DFT results

crystal	space group	functional	density [g/cm³]	mean distance to the nearest neighbour [Å]	lattice constant a [Å]	lattice constant b [Å]	lattice constant c [Å]	mean distance from the Al site to its 4 nearest neighbours [Å]
Al$_3$P$_2$As	Imm2	DFT-LDA	2.885	2.369	3.898	11.69	5.505	2.386